Simulation summary

1. LaMoN₂ (space group No. 123): vdW-DF-C09 lowest optical phonon frequency at Γ (imaginary shown as negative) 167.2 cm⁻¹
2. CuRh₂Al (space group No. 225): PET-OMat-S (machine-learned potential) lowest optical phonon frequency at Γ (imaginary shown as negative) 168.4 cm⁻¹
3. LaLuCu₂O₂Te₂ (space group No. 99): MACE-MPA-0 (machine-learned potential) lowest optical phonon frequency at Γ (imaginary shown as negative) 34.42 cm⁻¹
4. Zr₄P₂Se₃S (space group No. 6), ε_[100] = -1.5%, uniaxial: r2SCAN+D3(BJ) lowest optical phonon frequency at Γ (imaginary shown as negative) 91.04 cm⁻¹
5. TiCu₂Ni₂ (space group No. 139), cell parameters taken from TiCu₂Al₂: r2SCAN lowest optical phonon frequency at Γ (imaginary shown as negative) 116.7 cm⁻¹
6. CdAl4As4S (space group R3m), +1.5% biaxial strain in the (0001) plane: PBEsol lowest optical phonon frequency at Γ (imaginary shown as negative) 39.94 cm⁻¹
7. Mg₂CdZnSe₄ (space group No. 160): r2SCAN lowest optical phonon frequency at Γ (imaginary shown as negative) 31.13 cm⁻¹
8. GeTe₂ (space group No. 14), under 6 GPa pressure: rVV10 lowest optical phonon frequency at Γ (imaginary shown as negative) 16.63 cm⁻¹
9. TaV₄Mo₃ (space group No. 123): PBEsol lowest optical phonon frequency at Γ (imaginary shown as negative) 119.5 cm⁻¹, phonon-limited basal-plane resistivity at 300 K 11.42 uOhm cm, ρ_ph(300 K) along c 10.90 uOhm cm, EPC constant λ 0.734, electron mean free path at 300 K 5.582 nm
10. PbCdSn₂Se₄ (space group No. 10), ε_biax = -0.8% in the (001) plane: BEEF-vdW lowest optical phonon frequency at Γ (imaginary shown as negative) -28.03 cm⁻¹
11. Sc₃Cu₂Zn (space group No. 123), ε_[110] = -1%, uniaxial: PBEsol lowest optical phonon frequency at Γ (imaginary shown as negative) 102.2 cm⁻¹
12. RbScO₂ (space group No. 194): r2SCAN lowest optical phonon frequency at Γ (imaginary shown as negative) 69.93 cm⁻¹, one-third of the trace of the high-frequency dielectric tensor 3.765, direction-averaged n(0) 1.940, double refraction (n_e − n_o) -0.120
13. La₂CuAl (space group No. 25): PBEsol lowest optical phonon frequency at Γ (imaginary shown as negative) 62.45 cm⁻¹
14. NbVMo₂Se₈ (space group No. 25): rVV10 lowest optical phonon frequency at Γ (imaginary shown as negative) 21.01 cm⁻¹
15. Al₂Ga₂SbAs₃ (space group No. 25), ε_biax = +0.75% in the (001) plane: GFN1-xTB (tight binding) lowest optical phonon frequency at Γ (imaginary shown as negative) 16.11 cm⁻¹
16. ZrPdAuSn (space group No. 216): r2SCAN lowest optical phonon frequency at Γ (imaginary shown as negative) 79.78 cm⁻¹